Simulation summary

Rb₂Pt₃S₄ in Fmmm by DFT-r2SCAN -> magnetization M 0.0 μB per atom
SiO₂ in C2/c by PBE0 -> calculated E_g 8.5 eV [lab value: SiO2 (phase not stated): band gap 9.0 eV (300 K)]